DFT results

Calculations on Hf3Zr2MnGaSb2 in #38 with r²SCAN yield an average volume per atom of 21.4 Å³/atom.
With HSE06, we obtain for CaZn3Ta4N4O8 in P-42m an average volume per atom of 11.5 Å³/atom.
With MACE-MPA-0+D3(BJ) (machine-learned potential), we obtain for Ag3Sc2AlO6 in #12 an average volume per atom of 12.9 Å³/atom.
Calculations on Co5NiAl2 in Amm2 with EAM (force field) yield an average volume per atom of 12.3 Å³/atom.
Calculations on Cs2KInF4 in #8 with r²SCAN yield an average volume per atom of 24.9 Å³/atom.
With MACE-MPA-0 (machine-learned potential), we obtain for Lu3InS6 in R-3 an average volume per atom of 24.0 Å³/atom.
With HSE06+D3, we obtain for ZrSn2S2Se4 in #8 an average volume per atom of 25.7 Å³/atom.
With PBEsol, we obtain for ZrTaN3 in #62 an average volume per atom of 10.5 Å³/atom.